Calculated properties

crystal	case	functional	remark	result
decomposition of adsorbed CHCCHCHCCH to adsorbed CHCCHCHC and adsorbed CH on the W(110) surface	-	RPBE//rev-vdW-DF2	not checked against measurements	surface reaction energy ΔE, each adsorbate in its own cell -0.01 eV
PH(a) → H(a) + P(a) dissociation step on the Si-terminated NiSi2(111) facet	-	RPBE//rev-vdW-DF2	not checked against measurements	surface reaction energy ΔE, each adsorbate in its own cell -0.57 eV
a-Al2O3 with an OH site density of 7.2 sites/nm²	reaction O-H* + Ti(NMe2)4 → O-Ti(NMe2)3* + HNMe2 (Ti(NMe2)4 = tetrakis(dimethylamido)titanium), slab cell with a surface area of 1.11 nm²	ωB97M-V//r2SCAN+rVV10	not checked against measurements; one patch of a glass that a learned potential made; the slab has a lower form	reaction energy including product desorption, relative to the separated reactants, with the surface annealed -2.32 eV
clean (111) facet of Cu	reaction Et2S → C4H9S* + H* (by C-H scission; Et2S = diethyl sulfide), slab cell with a surface area of 0.88 nm²	r2SCAN+rVV10	not checked against measurements	reaction energy to the adsorbed products relative to the separated reactants (annealed surface) -0.70 eV
reaction Ru(Cp)* → Ru(cyclo[CCHCHCHCH])* + H* on Ru(0001) precovered with 3.9 N per nm²	lateral cell area: 1.02 nm²	optB88-vdW//rev-vdW-DF2	this method puts whole depositions too far uphill; the layer rearranges into a higher form than its reference, and a lower one may exist; the search may have missed a lower arrangement of the layer	surface reaction energy ΔE, each adsorbate in its own cell 0.82 eV
amorphous WO3 with an OH density of 4.1 nm⁻², as a model of native W oxide	reaction O-[C5H13O2Si]* + Hf(NMe2)4 → O-Hf(NMe2)3* + [C5H13O2Si]NMe2 (Hf(NMe2)4 = tetrakis(dimethylamido)hafnium) at a full inhibitor layer of trimethoxy(propyl)silane (bound by Si(nPr)(OMe)3 + H* → SiC5H13O2* + CH4O; 2.0 per nm²), slab cell with a surface area of 1.46 nm²	optB88-vdW//r2SCAN+rVV10	not checked against measurements; one patch of a glass that a learned potential made	overall reaction energy, separated reactants to separated products -0.26 eV
reaction chain-C6* → CCCCC* + C* on Si-terminated C54-TiSi2(111)	chain-C6: a chain of bare carbon atoms	rev-vdW-DF2	not checked against measurements; the surface itself rearranges	surface reaction energy ΔE, each adsorbate in its own cell -0.27 eV
a-SiO2 with an OH site density of 4.1 sites/nm²	reaction O-H* + Hf(NMe2)4 → O-Hf(NMe2)3* + HNMe2 (Hf(NMe2)4 = tetrakis(dimethylamido)hafnium) at a full inhibitor layer of butyltrihydroxysilane (bound by Si(nBu)(OH)3 + H* → SiC4H11O2* + H2O; 2.8 per nm²), slab cell with a surface area of 1.45 nm²	optB88-vdW//r2SCAN+rVV10	not checked against measurements; one patch of a glass that a learned potential made; the separated products may be too high; the slab has a lower form	overall reaction energy, separated reactants to separated products -1.13 eV
decomposition of adsorbed MoO2(CH3)Br to adsorbed MoO2Br and adsorbed CH3 on the Mo(321) surface	-	rev-vdW-DF2	this method puts whole depositions too far uphill	surface reaction energy ΔE, each adsorbate in its own cell -0.71 eV
Si(100)-(2×1), with one Cl on each dimer atom	reaction SiH4 → SiH3* + H* (opening one of the surface's Si-Si bonds), 1.18 nm² cell	ωB97M-V//r2SCAN+rVV10	not checked against measurements	reaction energy to the adsorbed products, relative to the separated reactants 0.42 eV
fragmentation of surface-bound Mo(CO)2 into surface-bound Mo(CO) and CO on the (001) face of beta-Mo2N terminated by molybdenum and nitrogen	-	RPBE//rev-vdW-DF2	this method puts whole depositions too far uphill; the surface itself rearranges	surface reaction energy ΔE, each adsorbate in its own cell 0.86 eV
surface reaction CH2CH_ads → CH2_ads + CH_ads on Al3Ti(110), Al termination	-	r2SCAN+rVV10//rev-vdW-DF2	not checked against measurements	surface reaction energy ΔE, each adsorbate in its own cell -0.15 eV
conversion of adsorbed CH2CC(O)CCHCHC and adsorbed oxygen into adsorbed CHCC(O)CCHCHC and adsorbed OH on Ir(111)	-	optB88-vdW//rev-vdW-DF2	not checked against measurements	surface reaction energy ΔE, each adsorbate in its own cell 0.14 eV
the reaction C2H6* → C2H5* + H* on Al/Ir-terminated IrAl(110)	-	optB88-vdW//rev-vdW-DF2	not checked against measurements	surface reaction energy ΔE, each adsorbate in its own cell 0.01 eV
amorphous Si3N4 with 4.3 NH2 and 4.3 NH per nm²	reaction RuO4 → RuO4* (in which the surface's Si-N bond parts) at a full inhibitor layer of HCOOH (bound by HCOOH + NH2* → CHO2* + NH3; 4.3 per nm²), less one molecule per cell,, 1.16 nm² cell	r2SCAN+rVV10	not checked against measurements; its edge-sharing tetrahedra may be unusually reactive; one patch of a glass that a learned potential made; other bonds change too; the slab has a lower form	reaction energy to the adsorbed products, relative to the separated reactants 0.30 eV
GaN(11-20) surface without adsorbates	reaction Al (adatom) + Ga (top layer) → Al (top layer) + Ga (adatom) (an adatom's exchange into the top layer), lateral cell area of 1.14 nm²	r2SCAN+rVV10	not checked against measurements	reaction energy -1.72 eV
hydrogenated a-SiCN containing 39 atom % H (Si36N22C28H54 supercell)	reaction Si-CH3 + CH3OH → Si-OCH3 + CH4 of one molecule with one Si-CH3 bond, attack at the Si of one SiN1C3 unit, 1.87 Å bond taken as typical, leaving C attached to 3 H and 1 Si at 111°, 111° and 112° to this bond	r2SCAN on r2SCAN+rVV10 geometries	the same calculation in r2SCAN+rVV10 missed its lab check on reaction energies; the glass is a bond-switching model	reaction energy (relative to the gas-phase molecule and pristine glass, by-product in the gas phase, negative if exothermic) -1.29 eV
clean (001) surface of GaAs in the c(4×4)β structure	reaction H2(g) → H* + H* (dissociative adsorption) at the two atoms of one dimer (bare As and bare As), central dimer of the block, 1.28 nm² surface cell	r2SCAN+rVV10	not checked against measurements; other bonds change too	energy of the product relative to the separated reactants 1.16 eV
splitting of an adsorbed CH species into atomic C and atomic H, both adsorbed on Co(0001)	-	optB88-vdW//rev-vdW-DF2	not checked against measurements	surface reaction energy ΔE, each adsorbate in its own cell 0.33 eV
Al(CH3)3Br* → Al(CH3)3* + Br* step on the Al-terminated γ-TiAl(110) slab	-	optB88-vdW//rev-vdW-DF2	this method puts whole depositions too far uphill	surface reaction energy ΔE, each adsorbate in its own cell -0.15 eV
elementary step CH3OH* → CH2OH* + H* on the N-terminated (10-11) surface of ε-phase TaN	-	RPBE//rev-vdW-DF2	not checked against measurements	surface reaction energy ΔE, each adsorbate in its own cell -0.36 eV
Si3H8* → SiH3SiH2* + SiH3* on Ni/Si-terminated NiSi(111)	-	optB88-vdW//rev-vdW-DF2	not checked against measurements	surface reaction energy ΔE, each adsorbate in its own cell -1.42 eV
a-Ta2O5 with an OH site density of 4.7 sites/nm²	reaction O-H* + Mo(NtBu)2(NMe2)2 → O-Mo(NtBu)(NHtBu)(NMe2)2* (Mo(NtBu)2(NMe2)2 = bis(tert-butylimido)bis(dimethylamido)molybdenum), slab cell with a surface area of 1.27 nm²	rev-vdW-DF2//r2SCAN+rVV10	not checked against measurements; one patch of a glass that a learned potential made; the slab has a lower form	reaction energy to the adsorbed products, relative to the separated reactants -1.69 eV
reaction CO* → C* + O* on Si-terminated CoSi2(111) precovered with 3.6 CO per nm²	lateral cell area: 1.12 nm²	r2SCAN+rVV10//rev-vdW-DF2	not checked against measurements	surface reaction energy ΔE, each adsorbate in its own cell 1.66 eV
amorphous HfO2 with 6.7 OH per nm²	reaction O-H* + Hf(NMe2)4 → O-Hf(NMe2)3* + HNMe2 (Hf(NMe2)4 = tetrakis(dimethylamido)hafnium) at a full inhibitor layer of ethanethiol (bound by EtSH + OH* → C2H5S* + H2O; 3.3 per nm²), 1.19 nm² cell	r2SCAN+rVV10	not checked against measurements; one patch of a glass that a learned potential made	reaction energy to the adsorbed products, relative to the separated reactants -0.87 eV; overall reaction energy, separated reactants to separated products -1.12 eV
the reaction Al(N(CH3)2)2Cl* → Al(N(CH3)2)Cl* + N(CH3)2* on Al/Co-terminated CoAl(110)	-	optB88-vdW//rev-vdW-DF2	this method puts whole depositions too far uphill	surface reaction energy ΔE, each adsorbate in its own cell 0.20 eV
SiF2CH3* → CH3* + SiF2* reaction on nickel-terminated δ-Ni2Si(100) (axes b < a < c)	-	r2SCAN+rVV10//rev-vdW-DF2	not checked against measurements	surface reaction energy ΔE, each adsorbate in its own cell 0.30 eV
otherwise H-covered 4H-SiC(0001) with bilayer steps	reaction CH3* + H* → CH2* + H2(g) (elimination from an adsorbed fragment; the group's H leaves with the other site's H) at an atom of a step's edge and the lower terrace's nearest (C-CH3 and Si-H), 2.62 nm² cell	rev-vdW-DF2//r2SCAN+rVV10	not checked against measurements	reaction energy to the separated products 1.82 eV; pre-desorption reaction energy (to adsorbed products) 1.77 eV; E_des of the gaseous product 0.05 eV
*CCN → *C2 + *N on theta-CuAl2(001) (Al-terminated)	-	r2SCAN+rVV10//rev-vdW-DF2	not checked against measurements	surface reaction energy ΔE, each adsorbate in its own cell -0.10 eV
Rh(CH2CHCH2)(CH2CHCH)* → Rh(CH2CHCH2)* + CH2CHCH* on Al/Rh-terminated RhAl(110)	-	rev-vdW-DF2	this method puts whole depositions too far uphill	surface reaction energy ΔE, each adsorbate in its own cell 1.11 eV
fluorinated β-Ga2O3(010), with 11.6 F per nm²	ligand transfer F* + SiCl4 → Cl* + SiFCl3, which hands Cl to a top Ga atom (originally bonded to 3 F and 2 O; already with 2 Cl in place of as many F), 1.37 nm² cell	rev-vdW-DF2//r2SCAN+rVV10	not checked against measurements; other bonds change too; the surface is metastable, as it has a lower form	overall reaction energy, separated reactants to separated products -0.33 eV; ΔE from separated reactants to adsorbed products, prior to desorption -0.64 eV; desorption energy (E_des) of the gas-phase product 0.31 eV